Calculated properties

Crystal & Space group & Case & Functional & Remark & Result \\
\hline
amorphous multicomponent oxide with In, Ga and Zn cations in a mole ratio of 4:2:3 & - & metal with a share of the trapped electrons at an O vacancy holding one H (charge -1; with two electrons trapped on metals) & LAK ΔSCF on r2SCAN geometries & not checked against measurements; a learned potential made the glass; without the cell's charged background, about 0.2 eV higher per unit of positive charge; most sites may ionize in a larger cell; some sites include a lasting rearrangement of the glass; most sites are probably less stable than at charge +1 & avg. ΔBE(In 3d) (18 In sites, vs. mean In BE of the defect-free film) -0.42 eV; lowest In 3d chemical shift from the mean indium binding energy in the defect-free film (18 sites where the atom is indium) -1.05 eV; ΔBE(In 3d) relative to the In mean in the defect-free film (max of 18 In sites) 0.19 eV; site-averaged In 3d CLS in 3-fold oxygen coordination (6 sites, site BE minus mean In BE in the defect-free film) -0.51 eV; In 3d XPS binding energy shift from the indium average of the defect-free film, mean of the 3 sites coordinated to 3 O and 1 H -0.16 eV; site-averaged In 3d CLS in 4-fold oxygen coordination (7 sites, site BE minus mean In BE in the defect-free film) -0.39 eV \\
AlMe2Cl adsorbed on hydroxylated wurtzite ZnO(0001), with 5.6 bridging OH per nm² & - & undissociated, 0.92 molecules/nm² & r2SCAN+rVV10 & not checked against measurements; the slab has an unscreened polarization field; counts from the monomer, though the vapour can be largely dimers; at best metastable, as a reacted form is lower in r2SCAN+rVV10; a bond of the surface opens & E_ads (negative for stable adsorption) -3.19 eV \\
a 4-layer stack of MoS2 in AbA CaC AbA BaB stacking & - & sites lettered from the bottom, anions in capitals & r2SCAN+rVV10 & - & interlayer distance between the facing atomic planes of layers 1 and 2 from the bottom 3.100 Å; interlayer distance between the facing atomic planes of layers 2 and 3 from the bottom 3.093 Å; interlayer distance between the facing atomic planes of layers 3 and 4 from the bottom 3.118 Å \\
(001)-oriented monoclinic HfO2 between (001)-oriented TaC electrodes & - & mean line of the regular O atoms 3 to 5.5 Å from the metal in the monoclinic HfO2(001) in a stack & PBEsol ΔSCF on r2SCAN geometries & one small model of the interface; the oxide's binding energies are probably too high & O 1s binding energy relative to the Fermi level, calibrated to one measured line 531.56 eV \\
amorphous HfO2 with 6.7 OH per nm² & - & reaction O-H* + Ru(tmm)(CO)3 → O-Ru(CO)3(tmm·H)* (Ru(tmm)(CO)3 = tricarbonyl(trimethylenemethane)ruthenium) at a full inhibitor layer of trimethoxy(propyl)silane (bound by Si(nPr)(OMe)3 + H* → SiC5H13O2* + CH4O; 2.5 per nm²), less one molecule per cell,, 1.19 nm² cell, gas at 10 Pa & transition-state theory on r2SCAN+rVV10 & not checked against measurements; one patch of a glass that a learned potential made; other bonds change too; with estimated vibrations & common logarithm of the rate coefficient for the reverse process (per second) at 250 °C -2.3 \\
amorphous phase of InGaZnO4 (270 K/ps quench) & - & O atom (bonded to 3 In and 1 Ga at 1.95 to 2.29 Å), non-defective cell, melt-quench realization 3 & r²SCAN & such values missed their lab check; a learned potential made the glass & electric quadrupole coupling constant C_Q of the O-17 nucleus -2.49 MHz; quadrupolar asymmetry parameter ηQ 0.68 \\
amorphous In-Ga oxide (In:Ga = 3:1) & - & O atom (bonded to 2 In and 1 Ga; 3.60 Å from the defect) at an O vacancy (charge 0; the missing O was bonded to 4 In; nearest metals In at 1.9 Å, In at 2.1 Å, In at 2.3 Å, In at 3.0 Å and Ga at 3.2 Å) & r²SCAN & not checked against measurements; a learned potential made the glass; it may ionize in a larger cell; with the core hole its sign may differ & initial-state O 1s core-level binding energy shift relative to the O average in the defect-free film -0.29 eV; O 1s BE shift (initial state only, same atom, defective minus pristine) 0.01 eV \\
gas-phase dissociative ionization e⁻ + W(iPr)Cl5 → WCl5 + iPr⁺ + 2 e⁻ & - & - & r2SCAN-D4//ωB97X-D3(BJ) & not checked against measurements & 0 K thermochemical limit for the reaction 8.19 eV \\
SiO2 on Si3N4 & - & Si atom (bonded to 3 O at 1.61 to 1.63 Å and 1 N at 1.71 Å; 2.5 Å into the amorphous SiO2 from the interface) in a stack & r2SCAN ΔSCF on HSE06 geometries & atoms' shifts narrowly missed their lab check; one small model of the interface; the frozen core made Si's shifts 12% too large in test molecules; includes this model's interface dipole & Si 2p CLS vs. mean BE inside a-Si3N4 1.32 eV \\
beta-Si3N4 & P63/m & Si on N's site next to a vacancy of N, on the N site with 3 Si neighbours at a mean 1.73 Å and the N site with 3 Si neighbours at a mean 1.74 Å, net spin 0 μB at charge 0 and 1 μB at charge -1, in a metastable form at charge -1 & HSE06 & one charge is never the lowest (negative U); such barriers missed their lab check, and real ones can be far lower & classical thermal barrier for electron capture from the 1D configuration-coordinate model, starting charge state 0 0.69 eV; nonradiative electron capture barrier in the Marcus approximation, charge state 0 before capture 0.55 eV \\
breaking of the In-Sb bond in a cluster model of InSb, In(OH)2(H2O)-SbH2, on reaction with H3PO4 in the aqueous phase & - & extra explicit waters: 3, etchant: 1 M, path: new group binds to the metal first & r2SCAN-D4/SMD//B3LYP-D4 & this method missed its lab check; includes the metal's uptake of water; the metal may hold too few waters & free energy of the pre-reaction complex with respect to the isolated reactants at 25 °C -57.2 kJ/mol; ΔG‡(TS1) vs. separated reactants (In–O formation, 25 °C) -32.2 kJ/mol; relative free energy ΔG of IM1 at 25 °C (bond still intact, new ligand other than water at the metal centre, separated reactants taken as zero) -74.2 kJ/mol; Gibbs energy ΔG at 25 °C of transition state 2 (2 hydrogen transfers) referenced to infinitely separated reactants 39.9 kJ/mol; free energy of intermediate 2, with the bond unbroken and a new non-aqua ligand on the metal centre, relative to the isolated reactants at 25 °C -0.8 kJ/mol; ΔG‡ for In-Sb bond cleavage via TS3 measured from the separated reactants at 25 °C 9.2 kJ/mol \\
monoclinic ZrO2 & #14 & copper substitutional on zirconium, charge -3, atom: O with 2 Zr at 1.96 to 2.05 Å and 1 Cu at 1.97 Å, 2.0 Å from the defect & r2SCAN ΔSCF & such values missed their lab check & O 1s XPS chemical shift vs. the equivalent site in the defect-free crystal -0.79 eV; O 1s BE shift referenced to the mean over O sites in the pristine host -1.01 eV; O 1s initial-state CLS vs. the equivalent site in defect-free bulk -0.70 eV; screening contribution to the O 1s binding-energy shift with respect to the corresponding site in the pristine crystal -0.09 eV \\
alpha-cristobalite SiO2 (101) surface, single silanol coverage 4.9 /nm² & - & reaction O-Sn(NMe2)3* + O3 → O-Sn(NMe2)2(NMeCH2-OOOH)* (oxidant's insertion; following O-H* + Sn(NMe2)4 → O-Sn(NMe2)3* + HNMe2; the grafted Sn is bonded to one O of the surface), 1.63 nm² surface cell & rev-vdW-DF2//r2SCAN+rVV10 & not checked against measurements; a higher saddle may lie on the way; a lower path may exist; an electron probably moves on adsorption; one determinant describes ozone poorly; the surface has already gained unpaired spins & surface reaction barrier from the adsorbed reactant, E_act 0.40 eV; effective energy barrier (largest climb from any state to any later state on the path) 0.40 eV \\
β-Ga2O3 & #12 & complex of a carbon substitutional on oxygen and a carbon substitutional on oxygen, C1-symmetric defect at the 3-fold O site, q = +2 & HSE06 at r2SCAN's lattice & - & C–C bond length at the defect 1.242 Å \\
Hf5Si3 & #193 & cell and coordinates from the r²SCAN meta-GGA & LAK & - & G/A (ballistic) across (0001) 0.382 ×10¹⁵ S/m²; G/A (ballistic) across (10-10) 0.261 ×10¹⁵ S/m²; G/A (ballistic) across (11-20) 0.259 ×10¹⁵ S/m²; G/A (ballistic) across (10-11) 0.360 ×10¹⁵ S/m² \\
the reaction SiH2F2* → SiHF2* + H* on Co/Si-terminated CoSi(100) & - & - & rev-vdW-DF2 & it probably has a faster way to split & silicon-hydrogen distance in the activated complex (bond being broken) 2.22 Å; abs(ν_imag) at the TS, rigid slab 300 cm-1; total net Bader charge of the adsorbed species in the TS geometry -0.26 e; zero-point energy correction to the forward activation energy -0.11 eV \\